MgGaAl (P-6m2) by DFT (r2SCAN) → unscreened free-electron (Drude) plasma energy 9.08 eV, minimum unscreened plasma energy over polarizations 8.71 eV, lowest plasmon energy ħω_pl 13.86 eV, Q_LSP (−ε′/ε″) at 633 nm 0.78, total solar absorptance of an opaque surface 16 %, T_vis of a 10 nm film 11 %
LaAu2InSi (P4/nmm) by DFT (r2SCAN) → N(EF) with SOC 0.35 per eV per atom
BiInSn2Te4 (I-4m2) by r2SCAN+rVV10 → mean atomic volume 31.8 Å^3/atom
TiIrAl3 (Pm-3m) by DFT (r2SCAN) → number of electrons in occupied 3d states per Ti atom 3.0, EF-referenced center of mass of the occupied Ti 3d partial DOS -1.84 eV, number of electrons in occupied 5d states per Ir atom 8.2, EF-referenced center of mass of the occupied Ir 5d partial DOS -3.69 eV, number of electrons in occupied 3p states per Al atom 2.2, EF-referenced center of mass of the occupied Al 3p partial DOS -4.09 eV